Simulation summary

1. 4H-carborundum, substitutional F impurity at the C site complexed with a substitutional Mg impurity at the Si site, 4H polytype, charge +1, Cs symmetry: r²SCAN (remark: may depend on the cell's size and k-points) mean Mg–C distance (defect Mg to 3 C neighbours) 2.057 Å, length of the shortest F–Si bond at the defect center 1.869 Å, net μ_spin 0 μ_B